DFT results

C on Si's site with added F near the interface of nitrided SiO2 on the polar faces of 4H-SiC, 0.7 Å into the 4H-SiC from interface 1, the Si face, (0001), of 4H-SiC against nitrided SiO2 by DFT-HSE06 (remark: one site in one model; this method missed its lab check) -> transition level above valence band of 4H-SiC (+1/-1) 1.59 eV
amorphous phase of In-Ga-Zn-O with 1:4:1 cation stoichiometry, H atom (neighbours Ga at 1.71 Å (which has 3 O), In at 1.87 Å (5 O); nearest O at 2.66 and 2.68 Å) at an O vacancy holding one H (charge +1; as H on metal; the missing O was bonded to 1 In, 1 Ga and 1 Zn; nearest metals Ga at 1.9 Å, In at 2.1 Å, Zn at 2.2 Å, Ga at 3.5 Å and Zn at 3.6 Å) by LAK on r²SCAN geometries (remark: such values missed their lab check, which had only other elements; a learned potential made the glass) -> quadrupole coupling C_Q of ²H 0.078 MHz, field-gradient asymmetry η 0.15
amorphous In-Ga-Zn oxide (In:Ga:Zn = 2:1:2), O atom (bonded to 2 In and 1 Zn; to 3 In and 1 Zn without the defect; 2.54 Å from the defect) at an O vacancy holding one H (charge +1; as H on metal; the missing O was bonded to 1 In and 3 Zn; nearest metals Zn at 1.9 Å, Zn at 2.3 Å, Zn at 2.5 Å, In at 2.8 Å and Zn at 3.8 Å) by HSE06 on r²SCAN geometries (remark: such values missed their lab check; a learned potential made the glass) -> quadrupole coupling C_Q of ¹⁷O 5.29 MHz
gas-phase ligand exchange Cu(iPr-amd) + SiCl4 → CuCl + SiCl3N(C(CH3)(NCH(CH3)2))(CH(CH3)2), iPr-amd: N,N'-diisopropylacetamidinate by PBE0-D3(BJ)//ωB97X-D3(BJ) (remark: not checked against measurements) -> activation enthalpy at 298 K (from separated reactants, singlet path) -4.5 kJ/mol
3C-SiC (F-43m) with Ti on 3.12% of the C sites (1.5×10²¹ cm⁻³), periodic array of neutral dopants, at the undoped r2SCAN lattice, site symmetry 3m, no spin-orbit coupling by LAK on r²SCAN geometries (remark: not checked against measurements; the conduction band edge is ill-defined) -> shift on doping of the lowest level into which the conduction band edge splits -1.055 eV, spectral weight of the lowest level into which the conduction band edge splits 8 %, shift on doping of the second-lowest level into which the conduction band edge splits -0.728 eV, spectral weight of the second-lowest level into which the conduction band edge splits 19 %, shift on doping of the third-lowest level into which the conduction band edge splits 0.139 eV, spectral weight of the third-lowest level into which the conduction band edge splits 54 %
hexagonal La$_2$O$_3$, hafnium substituting for lanthanum neighboring a vacancy on the lanthanum sublattice (Hf$_\text{La}$–V$_\text{La}$), charge -1, spin 1/2, about C1 symmetry, nucleus: O with 1 O at 2.20 Å and 5 La at 2.50 to 2.86 Å, with the most spin by r²SCAN on HSE06 geometries (remark: this charge is never the stable one; not fully relaxed; in a test radical the isotropic part was over 25% off the all-electron value) -> isotropic ¹⁷O hyperfine coupling a -110 MHz, axial ¹⁷O hyperfine coupling b (A∥ = a + 2b) -79.1 MHz
regular Si-Si bond plus N near the Si$_4$O$_5$N$_2$-on-Si(001) interface, 0.1 Å into the amorphous Si4O5N2 from interface 2 by HISS (remark: one site in one model; a lower state of another sort isn't counted; not checked against measurements) -> binding energy (positive if bound) relative to a free N atom (charge 0 before and after) 5.61 eV, binding energy (positive if bound) relative to a free N atom (Fermi level at mid-gap of Si) 5.61 eV
lone Ta adatom at a square-microfaceted A step on Ir(111) by r²SCAN+rVV10 (remark: this method missed its lab check on barriers) -> hopping barrier on the upper terrace 0.576 eV, hopping barrier along the step's foot 1.022 eV, barrier for descending the step by a hop, from its upper edge 1.269 eV, Ehrlich-Schwoebel barrier by a hop (descent saddle less terrace saddle) 0.741 eV, barrier for descending the step by exchange, from its upper edge 0.619 eV, Ehrlich-Schwoebel barrier by exchange (descent saddle less terrace saddle) 0.091 eV
Al(C2H5)3 adsorbed on Al/Ni-terminated NiAl(110) precovered with 3.0 Me-amd per nm², 1.64 nm² cell, Me-amd: N,N'-dimethylacetamidinate by r²SCAN+rVV10//rev-vdW-DF2 (remark: the same calculation in rev-vdW-DF2 missed its lab check on clean surfaces; the clean surface's cell may differ in width; it binds differently on the clean surface) -> change in adsorption energy from the clean surface (positive if weaker) 0.77 eV
reaction HCl* → Cl* + H* on Si-terminated IrSi(011) (axes b < a < c) precovered with 5.1 OH per nm², 1.57 nm² cell by r²SCAN+rVV10//rev-vdW-DF2 (remark: the same calculation in rev-vdW-DF2 missed its lab check on clean surfaces' barriers) -> activation barrier from the adsorbed reactant 0.15 eV, reverse activation barrier from the separately adsorbed products 1.03 eV, energy of the transition state less that on the clean surface, both relative to the gas -0.04 eV
GaAs(110) slab, initially bare, with H surface coverage of 1.5 atoms per square nanometre, 1.35 nm² cell by r²SCAN+rVV10 -> number of broken back bonds in the cell 0
a single Mo adatom on Al(111) with Ta in a quarter of its top layer by transition-state theory on PBEsol with r²SCAN+rVV10's prefactor (remark: not checked against measurements; the added element's arrangement is assumed) -> rate per path of hopping in the easiest direction (25 °C) 2.6e-06 s⁻¹, rate per path of hopping in the easiest direction (100 °C) 0.014 s⁻¹, rate per path of hopping in the easiest direction (250 °C) 250 s⁻¹, rate per path of hopping in the easiest direction (400 °C) 58000 s⁻¹
Si(001)-(2×1):H surface, apart from the reacting sites, reaction SiH2Br2(g) → SiH2Br* + Br* (dissociative adsorption) at neighbouring atoms of two dimers in one row (bare Si and bare Si), 2.36 nm² cell by rev-vdW-DF2//r²SCAN+rVV10 (remark: r2SCAN+rVV10 missed its lab check on barriers; a barrierless path may exist) -> activation barrier (from the adsorbed state) 0.01 eV, transition-state energy (relative to the separated reactants) -0.63 eV, reverse barrier 2.02 eV, overall barrier (largest rise from any state to a later one) 0.01 eV
the gas-phase dissociative electron attachment e⁻ + VEt4 → VEt3⁻ (rearranged) + C2H5 by PBE0-D3(BJ)//ωB97X-D3(BJ) (remark: not checked against measurements) -> thermochemical threshold energy at 0 K 1.11 eV
amorphous Si2N2O with 1.7 NH2, 3.4 OH and 3.4 NH per nm², reaction NH2* + N2H4 → NHNH2* + NH3 (surface group's replacement), 1.18 nm² cell by transition-state theory on rev-vdW-DF2//r²SCAN+rVV10 (remark: not checked against measurements; its edge-sharing tetrahedra may be unusually reactive; one patch of a glass that a learned potential made) -> log10 of the rate constant of crossing the barrier in s⁻¹ (from the adsorbed state, 300 °C) 1.1, log10 of the rate constant of crossing the barrier in s⁻¹ (from the adsorbed state, 400 °C) 2.7
NaCl-type GaN with 25% Zn and 25% Sn substitution on the cation sublattice, stress-free, one quasi-random Ga24Zn12Sn12N48 cell by DFT (LDA) (remark: the same calculation in r2SCAN+rVV10 missed its lab check) -> energy relative to the wurtzite phase 590.1 meV per formula unit